Relaxed structures from a DFT study of Ni at the coincidence interface of Rh(111) with Ta-terminated WC-type TaN(0001)

They can include metastable forms and reference structures, such as a clean host or a free molecule. Learned potentials proposed many of the starting structures, and made any amorphous part.

A periodic cell (N39NiRh95Ta52), relaxed in r2SCAN with the first 42 atoms held:
187
Lattice="10.7495 0 0 -5.3747 9.3093 0 -5.3747 3.1031 24.1894" pbc="T T T"
Rh 2.995 0.157 0.047
Rh 0.379 0.377 0.047
Rh -3.879 7.311 0.047
N 0.799 2.875 20.367
N 3.673 3.554 20.371
N -4.192 4.278 20.402
N -1.276 5.026 20.371
N 1.623 5.718 20.35
N -6.252 6.426 20.367
N -3.349 7.147 20.393
N -0.427 7.853 20.367
N 2.473 8.575 20.371
N -5.403 9.31 20.393
N -2.502 10.007 20.393
N 0.404 10.711 20.402
N -7.465 11.475 20.402
Ta 0.372 4.586 21.834
Ta 3.23 5.201 21.834
Ta 1.268 7.368 21.834
Ta -3.751 8.821 21.839
Ta 5.277 3.033 21.867
Ta -2.529 3.896 21.867
Ta -4.65 5.93 21.858
Ta -1.665 6.715 21.858
Ta -6.618 8.068 21.858
Ta -0.798 9.489 21.858
Ta -8.628 10.225 21.867
Ta -5.806 11.045 21.858
Ta -2.97 11.681 21.858
Rh 0.361 3.271 24.041
Rh 3.103 3.512 24.026
Rh -1.027 5.54 24.026
Rh 1.623 5.718 23.971
Rh -6.376 5.848 24.041
Rh 0.135 8.035 24.041
Rh -7.955 8.103 24.026
Rh -5.049 8.054 24.039
Rh -2.438 8.081 24.039
Rh -3.767 10.329 24.039
Rh -3.614 5.725 24.094
Rh -6.501 10.251 24.094
Rh -1.139 10.488 24.094
Rh 5.706 1.811 2.134
Rh 8.372 1.871 2.135
Rh 4.329 4.115 2.136
Rh 6.988 4.147 2.136
Rh -1.075 4.188 2.139
Rh 1.659 4.16 2.124
Rh 0.294 6.479 2.126
Rh 2.985 6.497 2.126
Rh 1.686 8.833 2.133
Rh 3.025 1.792 2.171
Rh 0.312 1.892 2.181
Rh -2.443 6.48 2.173
Rh 5.624 6.464 2.183
Rh -3.73 8.817 2.246
Rh -1 8.781 2.178
Rh 4.354 8.867 2.172
Rh 4.356 1.042 4.348
Rh 7.046 1.049 4.326
Rh -1.022 1.073 4.347
Rh -2.372 3.398 4.328
Rh 0.321 3.405 4.345
Rh 2.996 3.381 4.345
Rh 5.678 3.373 4.33
Rh -1.026 5.716 4.345
Rh 1.657 5.709 4.333
Rh 4.322 5.698 4.344
Rh 0.33 8.023 4.337
Rh 3.004 8.03 4.337
Rh 1.662 1.067 4.379
Rh -3.734 5.706 4.353
Rh -5.073 8.033 4.379
Rh -2.367 8.03 4.378
Rh -1.018 2.603 6.519
Rh 4.345 2.616 6.527
Rh 7.047 2.604 6.491
Rh -2.339 4.938 6.521
Rh 5.706 4.925 6.526
Rh 1.668 7.246 6.549
Rh 4.348 7.232 6.545
Rh -3.699 7.255 6.543
Rh -1 7.268 6.547
Rh -5.06 9.578 6.542
Rh -2.366 9.599 6.545
Rh 0.323 9.591 6.515
Rh 3.007 9.562 6.508
Rh 1.656 2.618 6.554
Rh 0.337 4.937 6.559
Rh 3.009 4.928 6.561
Rh 0.313 1.782 8.743
Rh 3.001 1.841 8.735
Rh 8.391 1.773 8.656
Rh 5.701 1.852 8.68
Rh -0.979 4.128 8.723
Rh -3.632 4.158 8.678
Rh 4.397 4.181 8.739
Rh -4.993 6.476 8.736
Rh -2.326 6.503 8.723
Rh -3.701 8.806 8.726
Rh 1.635 8.803 8.704
Rh 4.361 8.762 8.71
Rh -1.035 8.855 8.735
Rh 1.689 4.15 8.773
Rh 0.323 6.487 8.777
Rh 3.02 6.482 8.767
Ni 1.629 10.364 10.709
Rh -2.281 3.232 10.855
Rh 5.836 3.421 10.864
Rh -6.481 10.235 10.945
Rh 0.433 3.296 11.039
Rh -0.943 5.574 11.034
Rh -3.55 5.671 10.982
Rh 4.401 5.787 11.023
Rh -5.008 7.998 11.018
Rh -2.337 8.079 11.02
Rh 0.261 8.065 11.003
Rh 2.866 8.054 11.004
Rh -3.713 10.342 11.013
Rh -0.974 10.496 10.978
Rh 3.141 3.492 11.053
Rh 1.674 5.701 11.118
Ta 2.054 10.258 13.122
Ta -0.472 1.748 13.198
Ta 2.374 2.376 13.215
Ta 5.236 3.049 13.21
Ta -2.565 3.89 13.201
Ta 0.355 4.588 13.245
Ta 3.225 5.204 13.246
Ta -4.657 5.941 13.204
Ta -1.692 6.707 13.208
Ta 1.26 7.375 13.234
Ta 4.111 8.096 13.201
Ta -3.772 8.828 13.206
Ta -0.849 9.488 13.215
N -2.12 2.164 14.646
N 0.778 2.878 14.7
N 3.649 3.562 14.707
N -4.216 4.29 14.669
N -1.298 5.023 14.697
N 1.608 5.723 14.719
N 4.483 6.439 14.695
N -3.366 7.152 14.665
N -0.447 7.854 14.695
N 2.452 8.591 14.67
N -5.422 9.321 14.661
N -2.527 10.013 14.674
N 0.365 10.718 14.658
Ta 2.433 2.375 16.099
Ta 5.325 3.088 16.092
Ta -2.538 3.816 16.088
Ta 0.362 4.533 16.107
Ta 3.26 5.243 16.107
Ta -4.603 5.96 16.092
Ta -1.705 6.676 16.094
Ta 1.2 7.396 16.1
Ta -6.658 8.118 16.088
Ta -3.768 8.826 16.087
Ta -0.867 9.535 16.093
Ta 2.025 10.262 16.067
Ta -5.837 10.983 16.087
N 0.783 2.856 17.533
N 3.682 3.562 17.535
N -4.182 4.285 17.533
N -1.294 5.007 17.533
N 1.612 5.723 17.534
N -6.242 6.441 17.531
N -3.355 7.153 17.53
N -0.455 7.869 17.531
N 2.446 8.598 17.525
N -5.415 9.309 17.528
N -2.519 10.012 17.532
N 0.38 10.729 17.529
N -7.487 11.455 17.526
Ta 5.338 3.084 18.977
Ta -2.525 3.815 18.976
Ta 0.373 4.53 18.964
Ta 3.27 5.237 18.964
Ta -4.593 5.955 18.972
Ta -1.696 6.676 18.97
Ta 1.21 7.393 18.961
Ta -6.648 8.112 18.967
Ta -3.758 8.823 18.971
Ta -0.855 9.533 18.972
Ta -8.711 10.259 18.972
Ta -5.824 10.98 18.97
Ta -2.929 11.681 18.971

A periodic cell (N39NiRh95Ta52, net moment 1.3 μB), relaxed in r2SCAN with the first 42 atoms held:
187
Lattice="10.7495 0 0 -5.3747 9.3093 0 -5.3747 3.1031 24.1894" pbc="T T T"
Rh 2.995 0.157 0.047
Rh 0.379 0.377 0.047
Rh -3.879 7.311 0.047
N 0.799 2.875 20.367
N 3.673 3.554 20.371
N -4.192 4.278 20.402
N -1.276 5.026 20.371
N 1.623 5.718 20.35
N -6.252 6.426 20.367
N -3.349 7.147 20.393
N -0.427 7.853 20.367
N 2.473 8.575 20.371
N -5.403 9.31 20.393
N -2.502 10.007 20.393
N 0.404 10.711 20.402
N -7.465 11.475 20.402
Ta 0.372 4.586 21.834
Ta 3.23 5.201 21.834
Ta 1.268 7.368 21.834
Ta -3.751 8.821 21.839
Ta 5.277 3.033 21.867
Ta -2.529 3.896 21.867
Ta -4.65 5.93 21.858
Ta -1.665 6.715 21.858
Ta -6.618 8.068 21.858
Ta -0.798 9.489 21.858
Ta -8.628 10.225 21.867
Ta -5.806 11.045 21.858
Ta -2.97 11.681 21.858
Rh 0.361 3.271 24.041
Rh 3.103 3.512 24.026
Rh -1.027 5.54 24.026
Rh 1.623 5.718 23.971
Rh -6.376 5.848 24.041
Rh 0.135 8.035 24.041
Rh -7.955 8.103 24.026
Rh -5.049 8.054 24.039
Rh -2.438 8.081 24.039
Rh -3.767 10.329 24.039
Rh -3.614 5.725 24.094
Rh -6.501 10.251 24.094
Rh -1.139 10.488 24.094
Rh 5.686 1.814 2.137
Rh 8.351 1.875 2.134
Rh 4.31 4.121 2.134
Rh -1.098 4.191 2.141
Rh 1.641 4.162 2.128
Rh 6.967 4.152 2.135
Rh 0.276 6.486 2.129
Rh 2.966 6.503 2.123
Rh 1.667 8.838 2.134
Rh 3.006 1.794 2.171
Rh 0.291 1.894 2.179
Rh -2.462 6.485 2.171
Rh 5.604 6.471 2.179
Rh -3.748 8.822 2.245
Rh -1.017 8.785 2.18
Rh 4.334 8.873 2.17
Rh -1.055 1.078 4.348
Rh 7.013 1.056 4.328
Rh -2.406 3.403 4.328
Rh 0.289 3.412 4.34
Rh 2.965 3.388 4.343
Rh 5.645 3.378 4.329
Rh -3.766 5.713 4.348
Rh -1.056 5.723 4.341
Rh 1.627 5.716 4.324
Rh 4.291 5.706 4.339
Rh 0.301 8.031 4.343
Rh 2.973 8.037 4.338
Rh 4.327 1.049 4.352
Rh 1.63 1.073 4.379
Rh -5.103 8.04 4.377
Rh -2.396 8.037 4.379
Rh -1.067 2.611 6.515
Rh 1.611 2.627 6.546
Rh 4.308 2.621 6.534
Rh 6.995 2.609 6.499
Rh -2.383 4.946 6.513
Rh 5.661 4.935 6.516
Rh 4.308 7.242 6.545
Rh -3.738 7.264 6.542
Rh -1.038 7.278 6.545
Rh 1.625 7.257 6.55
Rh -5.101 9.586 6.541
Rh -2.403 9.608 6.545
Rh 0.284 9.608 6.532
Rh 2.962 9.571 6.512
Rh 0.291 4.945 6.553
Rh 2.962 4.939 6.551
Ni 5.613 1.879 8.638
Rh 0.253 1.792 8.735
Rh 8.319 1.781 8.652
Rh 2.936 1.851 8.715
Rh -1.038 4.131 8.713
Rh 4.327 4.189 8.709
Rh 7.049 4.169 8.657
Rh -2.371 6.512 8.719
Rh 5.709 6.485 8.737
Rh -3.747 8.819 8.726
Rh 1.59 8.808 8.706
Rh 4.315 8.775 8.716
Rh -1.077 8.877 8.734
Rh 1.632 4.157 8.767
Rh 0.274 6.49 8.767
Rh 2.971 6.493 8.768
Rh -2.372 3.274 10.828
Rh 5.722 3.448 10.785
Rh 1.484 10.406 10.778
Rh -1.093 10.509 10.945
Rh 0.351 3.311 11.021
Rh 3.068 3.515 11.032
Rh -1.001 5.572 11.03
Rh -3.615 5.679 10.97
Rh 4.345 5.818 11.028
Rh -5.058 8.017 11.011
Rh 0.178 8.032 11.018
Rh -2.403 8.086 11.018
Rh 2.808 8.065 11.034
Rh -6.538 10.262 10.965
Rh -3.792 10.352 11.018
Rh 1.624 5.717 11.117
Ta -0.438 1.734 13.202
Ta 2.407 2.373 13.206
Ta 5.285 3.041 13.184
Ta -2.527 3.894 13.197
Ta 0.368 4.585 13.243
Ta 3.231 5.199 13.243
Ta -4.642 5.937 13.204
Ta -1.67 6.717 13.207
Ta 1.266 7.374 13.242
Ta 4.13 8.074 13.205
Ta -3.754 8.825 13.204
Ta -0.811 9.503 13.199
Ta 2.113 10.229 13.172
N -2.091 2.162 14.659
N 0.799 2.875 14.697
N 3.676 3.556 14.693
N -4.191 4.286 14.662
N -1.277 5.026 14.697
N 1.622 5.721 14.72
N 4.497 6.431 14.698
N -3.349 7.151 14.665
N -0.43 7.857 14.695
N 2.469 8.582 14.69
N -5.404 9.312 14.664
N -2.505 10.01 14.665
N 0.397 10.714 14.656
Ta 2.452 2.373 16.093
Ta 5.343 3.086 16.084
Ta -2.519 3.815 16.087
Ta 0.378 4.53 16.106
Ta 3.275 5.238 16.105
Ta -4.588 5.956 16.091
Ta -1.691 6.677 16.094
Ta 1.214 7.393 16.104
Ta -6.643 8.113 16.092
Ta -3.752 8.823 16.086
Ta -0.851 9.534 16.089
Ta 2.043 10.26 16.081
Ta -5.819 10.98 16.09
N 0.796 2.854 17.532
N 3.694 3.56 17.532
N -4.171 4.283 17.531
N -1.283 5.006 17.533
N 1.623 5.72 17.534
N -6.232 6.436 17.532
N -3.345 7.151 17.53
N -0.445 7.869 17.531
N 2.457 8.594 17.531
N -5.403 9.306 17.529
N -2.508 10.011 17.529
N 0.389 10.729 17.529
N -7.474 11.455 17.53
Ta 5.343 3.084 18.975
Ta -2.519 3.814 18.976
Ta 0.378 4.53 18.963
Ta 3.275 5.236 18.963
Ta -4.587 5.954 18.971
Ta -1.691 6.675 18.97
Ta 1.215 7.391 18.963
Ta -6.642 8.111 18.969
Ta -3.752 8.822 18.97
Ta -0.85 9.532 18.971
Ta -8.705 10.258 18.975
Ta -5.818 10.979 18.971
Ta -2.923 11.68 18.969

A periodic cell (N39NiRh95Ta52, net moment 1.6 μB), relaxed in r2SCAN with the first 42 atoms held:
187
Lattice="10.7495 0 0 -5.3747 9.3093 0 -5.3747 3.1031 24.1894" pbc="T T T"
Rh 2.995 0.157 0.047
Rh 0.379 0.377 0.047
Rh -3.879 7.311 0.047
N 0.799 2.875 20.367
N 3.673 3.554 20.371
N -4.192 4.278 20.402
N -1.276 5.026 20.371
N 1.623 5.718 20.35
N -6.252 6.426 20.367
N -3.349 7.147 20.393
N -0.427 7.853 20.367
N 2.473 8.575 20.371
N -5.403 9.31 20.393
N -2.502 10.007 20.393
N 0.404 10.711 20.402
N -7.465 11.475 20.402
Ta 0.372 4.586 21.834
Ta 3.23 5.201 21.834
Ta 1.268 7.368 21.834
Ta -3.751 8.821 21.839
Ta 5.277 3.033 21.867
Ta -2.529 3.896 21.867
Ta -4.65 5.93 21.858
Ta -1.665 6.715 21.858
Ta -6.618 8.068 21.858
Ta -0.798 9.489 21.858
Ta -8.628 10.225 21.867
Ta -5.806 11.045 21.858
Ta -2.97 11.681 21.858
Rh 0.361 3.271 24.041
Rh 3.103 3.512 24.026
Rh -1.027 5.54 24.026
Rh 1.623 5.718 23.971
Rh -6.376 5.848 24.041
Rh 0.135 8.035 24.041
Rh -7.955 8.103 24.026
Rh -5.049 8.054 24.039
Rh -2.438 8.081 24.039
Rh -3.767 10.329 24.039
Rh -3.614 5.725 24.094
Rh -6.501 10.251 24.094
Rh -1.139 10.488 24.094
Rh 5.691 1.81 2.132
Rh 8.356 1.871 2.133
Rh 4.314 4.116 2.132
Rh 6.972 4.147 2.134
Rh -1.092 4.189 2.136
Rh 1.641 4.163 2.127
Rh 0.279 6.48 2.124
Rh 2.971 6.498 2.123
Rh 1.672 8.832 2.135
Rh 3.012 1.789 2.176
Rh 0.294 1.889 2.185
Rh -2.456 6.48 2.171
Rh 5.609 6.466 2.18
Rh -3.744 8.815 2.245
Rh -1.012 8.779 2.178
Rh 4.339 8.868 2.171
Rh 4.334 1.041 4.348
Rh 7.023 1.046 4.324
Rh -1.048 1.072 4.348
Rh -2.397 3.397 4.327
Rh 0.297 3.408 4.34
Rh 2.971 3.383 4.337
Rh 5.654 3.373 4.327
Rh -3.757 5.706 4.349
Rh -1.048 5.717 4.343
Rh 1.634 5.712 4.331
Rh 4.299 5.7 4.34
Rh 0.311 8.023 4.34
Rh 2.98 8.03 4.339
Rh 1.638 1.067 4.379
Rh -5.095 8.032 4.378
Rh -2.388 8.029 4.379
Rh -1.054 2.599 6.517
Rh 1.618 2.62 6.548
Rh 4.307 2.616 6.514
Rh 7.013 2.6 6.487
Rh -2.369 4.94 6.518
Rh 5.673 4.928 6.517
Rh 4.316 7.234 6.543
Rh -3.726 7.256 6.541
Rh -1.023 7.27 6.549
Rh -5.093 9.58 6.539
Rh -2.394 9.598 6.542
Rh 0.301 9.587 6.529
Rh 2.972 9.56 6.513
Rh 0.302 4.94 6.556
Rh 2.97 4.934 6.552
Rh 1.639 7.261 6.567
Rh 8.33 1.749 8.651
Rh 0.263 1.776 8.736
Rh 2.947 1.843 8.717
Rh 5.633 1.865 8.654
Rh -1.024 4.119 8.719
Rh -3.677 4.159 8.666
Rh 4.344 4.186 8.718
Rh -5.027 6.474 8.732
Rh -2.356 6.504 8.722
Rh -3.739 8.806 8.723
Ni 1.601 8.779 8.685
Rh 4.317 8.758 8.707
Rh -1.059 8.853 8.736
Rh 1.642 4.153 8.768
Rh 0.296 6.493 8.773
Rh 2.985 6.486 8.763
Rh -2.344 3.234 10.844
Rh 5.756 3.441 10.832
Rh 1.532 10.31 10.76
Rh 0.372 3.293 11.028
Rh 3.079 3.499 11.031
Rh -0.993 5.546 11.039
Rh -3.596 5.664 10.968
Rh 4.366 5.786 11.02
Rh -5.045 7.996 11.016
Rh 0.185 8.002 11.027
Rh 2.821 8.035 10.983
Rh -2.393 8.07 11.013
Rh -6.524 10.228 10.961
Rh -3.774 10.337 11.01
Rh -1.081 10.489 10.963
Rh 1.632 5.703 11.119
Ta -0.45 1.739 13.199
Ta 2.394 2.371 13.208
Ta 5.266 3.047 13.199
Ta -2.538 3.902 13.197
Ta 0.365 4.586 13.244
Ta 3.23 5.2 13.243
Ta -4.648 5.94 13.202
Ta -1.669 6.72 13.204
Ta 1.269 7.377 13.24
Ta 4.114 8.08 13.192
Ta -3.762 8.825 13.203
Ta -0.813 9.503 13.207
Ta 2.098 10.255 13.174
N -2.096 2.17 14.661
N 0.793 2.876 14.698
N 3.666 3.559 14.699
N -4.198 4.29 14.666
N -1.282 5.028 14.698
N 1.619 5.723 14.719
N 4.493 6.435 14.693
N -3.353 7.154 14.663
N -0.432 7.858 14.695
N 2.465 8.589 14.686
N -5.409 9.314 14.659
N -2.511 10.01 14.666
N 0.389 10.718 14.663
Ta 2.446 2.374 16.095
Ta 5.338 3.089 16.089
Ta -2.524 3.818 16.089
Ta 0.374 4.532 16.106
Ta 3.271 5.241 16.105
Ta -4.592 5.959 16.09
Ta -1.694 6.678 16.093
Ta 1.211 7.396 16.103
Ta -6.647 8.116 16.088
Ta -3.756 8.825 16.084
Ta -0.855 9.536 16.091
Ta 2.039 10.263 16.082
Ta -5.823 10.982 16.089
N 0.793 2.855 17.532
N 3.69 3.562 17.533
N -4.174 4.285 17.532
N -1.286 5.008 17.533
N 1.62 5.722 17.534
N -6.235 6.439 17.531
N -3.347 7.153 17.529
N -0.448 7.87 17.532
N 2.455 8.596 17.53
N -5.406 9.307 17.528
N -2.511 10.012 17.53
N 0.386 10.731 17.531
N -7.477 11.457 17.53
Ta 5.342 3.085 18.977
Ta -2.521 3.815 18.976
Ta 0.377 4.53 18.963
Ta 3.274 5.237 18.963
Ta -4.589 5.955 18.971
Ta -1.692 6.676 18.97
Ta 1.214 7.392 18.962
Ta -6.643 8.112 18.968
Ta -3.753 8.823 18.97
Ta -0.852 9.533 18.971
Ta -8.706 10.259 18.975
Ta -5.819 10.98 18.971
Ta -2.925 11.681 18.97

A periodic cell (N39NiRh95Ta52, net moment 1.6 μB), relaxed in r2SCAN with the first 42 atoms held:
187
Lattice="10.7495 0 0 -5.3747 9.3093 0 -5.3747 3.1031 24.1894" pbc="T T T"
Rh 2.995 0.157 0.047
Rh 0.379 0.377 0.047
Rh -3.879 7.311 0.047
N 0.799 2.875 20.367
N 3.673 3.554 20.371
N -4.192 4.278 20.402
N -1.276 5.026 20.371
N 1.623 5.718 20.35
N -6.252 6.426 20.367
N -3.349 7.147 20.393
N -0.427 7.853 20.367
N 2.473 8.575 20.371
N -5.403 9.31 20.393
N -2.502 10.007 20.393
N 0.404 10.711 20.402
N -7.465 11.475 20.402
Ta 0.372 4.586 21.834
Ta 3.23 5.201 21.834
Ta 1.268 7.368 21.834
Ta -3.751 8.821 21.839
Ta 5.277 3.033 21.867
Ta -2.529 3.896 21.867
Ta -4.65 5.93 21.858
Ta -1.665 6.715 21.858
Ta -6.618 8.068 21.858
Ta -0.798 9.489 21.858
Ta -8.628 10.225 21.867
Ta -5.806 11.045 21.858
Ta -2.97 11.681 21.858
Rh 0.361 3.271 24.041
Rh 3.103 3.512 24.026
Rh -1.027 5.54 24.026
Rh 1.623 5.718 23.971
Rh -6.376 5.848 24.041
Rh 0.135 8.035 24.041
Rh -7.955 8.103 24.026
Rh -5.049 8.054 24.039
Rh -2.438 8.081 24.039
Rh -3.767 10.329 24.039
Rh -3.614 5.725 24.094
Rh -6.501 10.251 24.094
Rh -1.139 10.488 24.094
Rh 5.682 1.815 2.133
Rh 8.347 1.874 2.134
Rh 4.304 4.121 2.133
Rh -1.097 4.189 2.142
Rh 1.633 4.164 2.122
Rh 6.962 4.151 2.14
Rh 0.272 6.484 2.122
Rh 2.961 6.503 2.123
Rh 1.663 8.838 2.134
Rh 3.001 1.794 2.172
Rh 0.286 1.894 2.179
Rh -2.464 6.487 2.177
Rh 5.598 6.472 2.179
Rh -3.754 8.821 2.245
Rh -1.02 8.784 2.178
Rh 4.33 8.873 2.17
Rh 4.316 1.048 4.347
Rh -1.062 1.078 4.35
Rh 7.006 1.054 4.327
Rh -2.412 3.402 4.329
Rh 0.281 3.411 4.342
Rh 2.955 3.386 4.34
Rh 5.636 3.379 4.327
Rh -3.773 5.712 4.347
Rh -1.062 5.721 4.341
Rh 1.619 5.715 4.325
Rh 4.283 5.707 4.339
Rh 0.293 8.029 4.34
Rh 2.965 8.037 4.339
Rh 1.623 1.073 4.38
Rh -5.11 8.041 4.378
Rh -2.404 8.035 4.377
Rh -1.071 2.608 6.519
Rh 4.28 2.623 6.521
Rh 6.989 2.613 6.489
Rh -2.39 4.947 6.516
Rh 5.652 4.937 6.513
Rh 4.298 7.243 6.545
Rh -3.745 7.265 6.539
Rh -1.051 7.277 6.544
Rh -5.108 9.587 6.543
Rh -2.417 9.613 6.547
Rh 0.267 9.6 6.519
Rh 2.953 9.571 6.515
Rh 1.61 2.618 6.562
Rh 0.282 4.939 6.554
Rh 2.949 4.94 6.551
Rh 1.614 7.256 6.553
Rh 0.249 1.79 8.732
Rh 8.312 1.78 8.665
Ni 2.913 1.859 8.71
Rh 5.592 1.877 8.657
Rh -1.043 4.128 8.716
Rh 4.308 4.193 8.707
Rh 7.041 4.176 8.658
Rh -2.383 6.517 8.716
Rh 5.698 6.492 8.733
Rh -3.757 8.831 8.72
Rh 1.57 8.811 8.717
Rh 4.303 8.779 8.717
Rh -1.111 8.884 8.733
Rh 1.629 4.142 8.769
Rh 0.263 6.487 8.768
Rh 2.957 6.495 8.768
Rh -2.384 3.275 10.825
Rh 5.707 3.479 10.814
Rh 1.47 10.384 10.842
Rh -1.161 10.515 10.94
Rh 0.341 3.305 11.023
Rh 3.047 3.524 11.022
Rh -1.009 5.564 11.032
Rh -3.619 5.684 10.961
Rh 4.336 5.821 11.02
Rh -5.071 8.02 11.013
Rh 0.157 8.015 11.025
Rh -2.418 8.091 11.008
Rh 2.795 8.059 11.027
Rh -6.557 10.258 10.973
Rh -3.8 10.35 10.999
Rh 1.613 5.72 11.117
Ta -0.427 1.731 13.202
Ta 2.413 2.367 13.203
Ta 5.294 3.037 13.193
Ta -2.525 3.896 13.196
Ta 0.37 4.587 13.242
Ta 3.233 5.195 13.239
Ta -4.64 5.934 13.204
Ta -1.666 6.723 13.205
Ta 1.273 7.376 13.242
Ta -6.616 8.071 13.205
Ta -3.75 8.83 13.201
Ta -0.788 9.505 13.188
Ta 2.125 10.235 13.2
N -2.082 2.166 14.666
N 0.805 2.875 14.697
N 3.679 3.554 14.693
N -4.186 4.286 14.665
N -1.273 5.028 14.695
N 1.626 5.72 14.719
N 4.502 6.429 14.696
N -3.345 7.152 14.662
N -0.426 7.86 14.693
N 2.475 8.58 14.697
N -5.399 9.311 14.664
N -2.499 10.009 14.66
N 0.407 10.713 14.665
Ta 2.456 2.372 16.092
Ta 5.347 3.086 16.087
Ta -2.515 3.816 16.089
Ta 0.382 4.53 16.105
Ta 3.278 5.237 16.104
Ta -4.584 5.956 16.091
Ta -1.688 6.677 16.092
Ta 1.217 7.393 16.105
Ta -6.639 8.111 16.093
Ta -3.748 8.823 16.084
Ta -0.847 9.534 16.087
Ta 2.048 10.26 16.089
Ta -5.814 10.98 16.091
N 0.799 2.854 17.532
N 3.696 3.56 17.532
N -4.169 4.284 17.532
N -1.28 5.007 17.532
N 1.625 5.72 17.534
N -6.229 6.436 17.532
N -3.342 7.152 17.529
N -0.443 7.869 17.531
N 2.46 8.592 17.533
N -5.4 9.306 17.529
N -2.505 10.011 17.528
N 0.391 10.729 17.531
N -7.47 11.456 17.532
Ta 5.345 3.084 18.976
Ta -2.518 3.815 18.977
Ta 0.38 4.53 18.963
Ta 3.276 5.236 18.963
Ta -4.586 5.954 18.971
Ta -1.69 6.675 18.969
Ta 1.216 7.391 18.963
Ta -6.64 8.111 18.969
Ta -3.75 8.822 18.97
Ta -0.849 9.532 18.971
Ta -8.703 10.258 18.977
Ta -5.816 10.979 18.971
Ta -2.921 11.68 18.969
